Calculated properties

Interstitial As in BaZnBiAs (I4/mmm) was studied in r2SCAN+rVV10, where its single-atom arsenic binding energy in the host equals -1.13 eV, its lattice volume expansion due to a single arsenic interstitial equals 29.0 Å^3 and its change in total magnetization of the cell upon insertion of one As atom equals 0.00 μ_B.
Within r2SCAN, TiPt2Cu (Pmmn) is found to have a shear modulus G of 81 GPa and an elastic modulus of 217 GPa.
the intermetallic Ti2TcOs (110) surface (Fm-3m) was studied in r2SCAN, where its surface formation energy equals 2.91 J m-2.
Within the study of adsorption in HSE06+D4 (starting from r2SCAN's structures), the (001) surface of CaCuGa (C2/m) is found to have a S* adsorption energy ΔE_ads (hybrid DFT, HSE06+D4) of -2.11 eV.